Calculated properties

C₄Hf₂SiTi (P3m1), at a pressure of 8 GPa by PBEsol+DMFT -> long-time d-shell moment in the paramagnet (maximum over sites) 0.000 μ_B, maximum short-time (τ = 0) d-shell moment 1.468 μ_B
N₃Ta₂V (P-62c) by PBEsol+DMFT -> long-time d-shell moment in the paramagnet (maximum over sites) 0.139 μ_B, maximum short-time (τ = 0) d-shell moment 1.689 μ_B, quasiparticle mass enhancement 1.200
Co₂Si₃Ta (P-4m2) by PBEsol+DMFT -> long-time d-shell moment in the paramagnet (maximum over sites) 0.039 μ_B, maximum short-time (τ = 0) d-shell moment 1.343 μ_B, quasiparticle mass enhancement 1.081
B₂InMn₂ (Cmmm) by PBEsol+DMFT -> long-time d-shell moment in the paramagnet (maximum over sites) 0.619 μ_B, maximum short-time (τ = 0) d-shell moment 1.975 μ_B, quasiparticle mass enhancement 1.716
As₂Mo (Fd-3m) by PBEsol+DMFT -> long-time d-shell moment in the paramagnet (maximum over sites) 0.159 μ_B, maximum short-time (τ = 0) d-shell moment 1.766 μ_B, quasiparticle mass enhancement 1.092
InLi₃Mn₄Sn₄ (I4mm) by PBEsol+DMFT -> long-time d-shell moment in the paramagnet (maximum over sites) 3.564 μ_B, maximum short-time (τ = 0) d-shell moment 3.701 μ_B
Al₇Ni (Fm-3m) by PBEsol+DMFT -> long-time d-shell moment in the paramagnet (maximum over sites) 0.026 μ_B, maximum short-time (τ = 0) d-shell moment 0.974 μ_B, quasiparticle mass enhancement 1.052
TiPt2S3Se3 (P3m1), -4.5% biaxial strain in the (0001) plane by PBEsol+DMFT -> long-time d-shell moment in the paramagnet (maximum over sites) 0.038 μ_B, maximum short-time (τ = 0) d-shell moment 1.471 μ_B, quasiparticle mass enhancement 1.092